Within r²SCAN, Y3Rh3Ga (Cmcm, No. 63) is found to have an unscreened Drude plasma energy of 3.01 eV, a minimum principal-axis bare plasma energy ħω_p,min of 2.21 eV, a lowest-energy plasmon of 12.46 eV, a Q_LSP (−ε′/ε″) at 633 nm of 0.14, a solar absorptivity of the opaque material of 42 % and a visible light transmittance of a 10 nm film of 30 %. Y2PtZn16 (R3m, No. 160) was studied in r²SCAN, where its total DOS at the Fermi energy calculated with SOC equals 0.32 per eV per atom and its SOC-corrected cohesive energy equals 2.28 eV atom⁻¹. MoO(HSO4)(SO4) (P21/c) was studied in r2SCAN+U+rVV10, where its calculated band gap E_g equals 3.21 eV. Within r2SCAN+rVV10, Au2SnF8 (P-1, No. 2) is found to have an elastic constant C11 of 72.8 GPa, an elastic constant C12 of 23.8 GPa, an elastic constant C13 of 29.9 GPa, an elastic constant C22 of 40.6 GPa, an elastic constant C23 of 27.0 GPa and an elastic constant C33 of 50.1 GPa. Ca2PtZn6 (P-3m1) was studied in r²SCAN, where its real part of the dielectric function at 633 nm equals -18 and its Im(ε) at 633 nm equals 17. Fe3Cr2V(PO4)6 (P1, No. 1) was studied in r2SCAN+U shifted to the HSE06 gap, where its principal refractive index at 589 nm (axis inclined 58° to c) equals 1.87, its n(589 nm) at 53° from the b axis equals 1.88 and its principal refractive index at 589 nm (axis inclined 35° to c) equals 1.93. SrRhBN (P4/nmm, No. 129) was studied in r²SCAN (remark: metallic, and in good metals electrons carry most of the heat), where its ratio of bulk to shear moduli (K/G) equals 2.12, its longitudinal sound velocity equals 5.79 km s⁻¹, its transverse sound velocity equals 3.11 km s⁻¹, its mean sound velocity v_m equals 3.48 km s⁻¹, its Debye temperature θ_D equals 427 K and its minimum lattice thermal conductivity equals 1.1 W m-1 K-1. Zr3AgO (Cmcm, No. 63) was studied in r²SCAN, where its optical absorption per unit volume of a small spherical particle in water between 400 and 700 nm equals 16 μm²/μm³ and its optical absorption per unit volume of a small spherical particle in water between 700 and 1350 nm equals 4.1 μm²/μm³. Ti2CTe (P63/mmc) was studied in r²SCAN, where its unscreened Drude plasma energy equals 2.87 eV, its lowest-energy plasmon equals 19.56 eV, its solar absorptivity of the opaque material equals 48 %, its visible light transmittance of a 10 nm film equals 32 %, its bandwidth of hyperbolic dispersion equals 0.00 eV and its mean ε2 over 800–2500 nm (interband only, no Drude term) equals 36. Y3US6 (P2_1/m, No. 11) was studied in r²SCAN, where its magnetization M equals 0.00 Bohr magnetons per atom. RbSb(AsO4)2 (P-3, No. 147) was studied in r²SCAN, where its n(As 4s) per atom summed over filled states equals 0.5, its normalized first moment of the occupied As 4s projected density of states about the VBM equals -8.44 eV, its n(As 4p) per atom summed over filled states equals 1.2, its normalized first moment of the occupied As 4p projected density of states about the VBM equals -4.54 eV, its n(O 2p) per atom summed over filled states equals 5.0 and its normalized first moment of the occupied O 2p projected density of states about the VBM equals -2.28 eV. Within r2SCAN shifted to the HSE06 gap, AgPtF6 (C2/c, No. 15) is found to have a refractive index in the long-wavelength limit of 2.30, an optical dielectric constant of 5.27, a refractive index at 589 nm of 2.75, a birefringence Δn at long wavelengths of 0.645, an optical birefringence at 589 nm of 1.058 and a threshold energy for direct absorption of 1 per micrometer of 1.62 eV.